{"compound": "diamond cubic Si", "space_group": "Fd-3m", "system": "interstitial Ru, charge +1, spin 1/2, about D2d symmetry, nucleus: Si with 4 Si at 2.33 to 2.36 Å, 4.8 Å from the atom with the most spin, mean of 4 alike", "method": "PBEsol on HSE06 geometries", "remark": "the isotropic part lacks core polarization", "isotropic ²⁹Si hyperfine parameter A_iso [MHz]": 3.29, "²⁹Si anisotropic HFCC A_aniso (A∥ = A_iso + 2A_aniso) [MHz]": 0.13}
{"compound": "alpha-quartz SiO2", "space_group": "P3221", "system": "As on Si's site next to interstitial H, charge -1, spin 1/2, about C1 symmetry, nucleus: Si with 4 O at 1.60 to 1.63 Å, 3.04 Å from the atom with the most spin", "method": "PBEsol on HSE06 geometries", "remark": "this charge is never the stable one; the isotropic part lacks core polarization", "isotropic ²⁹Si hyperfine parameter A_iso [MHz]": -12.8, "²⁹Si anisotropic HFCC A_aniso (A∥ = A_iso + 2A_aniso) [MHz]": -1.15}
{"compound": "beta-Si3N4", "space_group": "P63/m", "system": "B on Si's site next to P on Si's site, charge -1, spin 1/2, about C1 symmetry, nucleus: Si with 4 N at 1.73 to 1.74 Å, 4.89 Å from the atom with the most spin", "method": "HSE06", "remark": "this charge is never the stable one; the isotropic part lacks core polarization", "isotropic ²⁹Si hyperfine parameter A_iso [MHz]": -33.3, "²⁹Si anisotropic HFCC A_aniso (A∥ = A_iso + 2A_aniso) [MHz]": -1.83}
{"compound": "4H-SiC", "system": "interstitial carbon (C_{i}), 4H polytype, charge 0, spin 1, about Cs symmetry, nucleus: Si with 4 C at 1.78 to 1.88 Å, 2.56 Å from the atom with the most spin", "method": "PBEsol on HSE06 geometries", "remark": "the isotropic part lacks core polarization", "isotropic ²⁹Si hyperfine parameter A_iso [MHz]": -51.2, "²⁹Si anisotropic HFCC A_aniso (A∥ = A_iso + 2A_aniso) [MHz]": -3.38}